insertion reaction NbF$_{5}$ + SiF$_{2}$ → Nb(SiF$_{3}$)F$_{4}$ in the gas phase by ωB97X-D3(BJ) → Hirshfeld charge on the Nb in the product 0.99 e, Hirshfeld charge on the Si in the product 0.43 e
insertion reaction NbF$_{5}$ + SiCl$_{2}$ → Nb(SiCl$_{2}$F)F$_{4}$ in the gas phase by ωB97X-D3(BJ) → Hirshfeld charge on the Nb in the product 0.96 e, Hirshfeld charge on the Si in the product 0.27 e
insertion reaction NbCl$_{5}$ + SiF$_{2}$ → Nb(SiClF$_{2}$)Cl$_{4}$ in the gas phase by ωB97X-D3(BJ) → Hirshfeld charge on the Nb in the product 0.63 e, Hirshfeld charge on the Si in the product 0.32 e